First-principles data

Formula; Case; Method; Remark; Result
isolated neutral Be–Mg atom pair; lowest-energy electronic solution found, head-on encounter, energy as E_CM; scalar-relativistic ωB97M-V; not checked against measurements; "closest-approach distance at 1000 eV 0.2194 Å; closest-approach distance at 3000 eV 0.117 Å"
an isolated pair of neutral S and Sb atoms; lowest electronic state found, head-on collision, by centre-of-mass energy; scalar-relativistic LDA; not checked against measurements; "closest-approach distance at 1 eV 1.717 Å; closest-approach distance at 3 eV 1.666 Å; closest-approach distance at 10 eV 1.540 Å; closest-approach distance at 30 eV 1.348 Å; closest-approach distance at 100 eV 1.066 Å; closest-approach distance at 300 eV 0.812 Å"
isolated neutral In–Os atom pair; lowest-energy electronic solution found, head-on encounter, energy as E_CM; scalar-relativistic r2SCAN; "not checked against measurements; lacks spin-orbit coupling, which matters here"; "closest-approach distance at 1 eV 2.023 Å; closest-approach distance at 3 eV 1.929 Å; closest-approach distance at 10 eV 1.746 Å; closest-approach distance at 30 eV 1.520 Å; closest-approach distance at 100 eV 1.239 Å"
an isolated pair of neutral Rb and Sn atoms; lowest electronic state found, head-on collision, by centre-of-mass energy; scalar-relativistic PBE0; not checked against measurements; "closest-approach distance at 1000 eV 0.687 Å; closest-approach distance at 3000 eV 0.4822 Å"
isolated neutral Ge–Sb atom pair; lowest-energy electronic solution found, head-on encounter, energy as E_CM; scalar-relativistic Hartree-Fock; not checked against measurements; "closest-approach distance at 1000 eV 0.654 Å; closest-approach distance at 3000 eV 0.4648 Å"
isolated neutral Lu–Hf atom pair; lowest-energy electronic solution found, head-on encounter, energy as E_CM; scalar-relativistic Hartree-Fock; "not checked against measurements; lacks spin-orbit coupling, which matters here"; "closest-approach distance at 1 eV 2.292 Å; closest-approach distance at 3 eV 2.093 Å; closest-approach distance at 10 eV 1.779 Å; closest-approach distance at 30 eV 1.495 Å; closest-approach distance at 100 eV 1.206 Å"
an isolated pair of neutral N and V atoms; lowest electronic state found, head-on collision, by centre-of-mass energy; scalar-relativistic CCSD(T); not checked against measurements; "closest-approach distance at 1000 eV 0.3473 Å; closest-approach distance at 3000 eV 0.2142 Å"
isolated neutral H–Fe atom pair; lowest-energy electronic solution found, head-on encounter, energy as E_CM; scalar-relativistic CCSD(T); not checked against measurements; closest-approach distance at 3000 eV 0.0750 Å
isolated neutral P–Rb atom pair; lowest-energy electronic solution found, head-on encounter, energy as E_CM; scalar-relativistic r2SCAN; not checked against measurements; "closest-approach distance at 1 eV 2.192 Å; closest-approach distance at 3 eV 1.921 Å; closest-approach distance at 10 eV 1.605 Å; closest-approach distance at 30 eV 1.335 Å; closest-approach distance at 100 eV 1.041 Å; closest-approach distance at 300 eV 0.759 Å"
isolated neutral Cd–Sb atom pair; lowest-energy electronic solution found, head-on encounter, energy as E_CM; scalar-relativistic MP2; not checked against measurements; "closest-approach distance at 1 eV 2.353 Å; closest-approach distance at 3 eV 2.059 Å; closest-approach distance at 10 eV 1.776 Å; closest-approach distance at 30 eV 1.515 Å; closest-approach distance at 100 eV 1.236 Å; closest-approach distance at 300 eV 0.988 Å"
isolated neutral B–Cl atom pair; lowest-energy electronic solution found, head-on encounter, energy as E_CM; scalar-relativistic PBE0; not checked against measurements; "closest-approach distance at 1 eV 1.242 Å; closest-approach distance at 3 eV 1.199 Å; closest-approach distance at 10 eV 1.096 Å; closest-approach distance at 30 eV 0.940 Å; closest-approach distance at 100 eV 0.704 Å; closest-approach distance at 300 eV 0.4695 Å"
isolated neutral Ar–Ca atom pair; lowest-energy electronic solution found, head-on encounter, energy as E_CM; scalar-relativistic LDA; not checked against measurements; "closest-approach distance at 1000 eV 0.4659 Å; closest-approach distance at 3000 eV 0.3025 Å"
an isolated pair of neutral Xe and Re atoms; lowest electronic state found, head-on collision, by centre-of-mass energy; scalar-relativistic MP2; "not checked against measurements; lacks spin-orbit coupling, which matters here"; "closest-approach distance at 1 eV 2.669 Å; closest-approach distance at 3 eV 2.259 Å; closest-approach distance at 10 eV 1.898 Å; closest-approach distance at 30 eV 1.600 Å; closest-approach distance at 100 eV 1.292 Å"
isolated neutral Be–Mn atom pair; lowest-energy electronic solution found, head-on encounter, energy as E_CM; scalar-relativistic LDA; not checked against measurements; "closest-approach distance at 1 eV 1.505 Å; closest-approach distance at 3 eV 1.337 Å; closest-approach distance at 10 eV 1.086 Å; closest-approach distance at 30 eV 0.873 Å; closest-approach distance at 100 eV 0.657 Å; closest-approach distance at 300 eV 0.460 Å"
neutral Br atom interacting with a second neutral Br atom in vacuum; lowest-energy electronic solution found, head-on encounter, energy as E_CM; scalar-relativistic LDA; not checked against measurements; "closest-approach distance at 1 eV 1.787 Å; closest-approach distance at 3 eV 1.716 Å; closest-approach distance at 10 eV 1.570 Å; closest-approach distance at 30 eV 1.368 Å; closest-approach distance at 100 eV 1.098 Å; closest-approach distance at 300 eV 0.842 Å"
an isolated pair of neutral C and Sr atoms; lowest electronic state found, head-on collision, by centre-of-mass energy; scalar-relativistic r2SCAN; not checked against measurements; "closest-approach distance at 1000 eV 0.3929 Å; closest-approach distance at 3000 eV 0.2453 Å"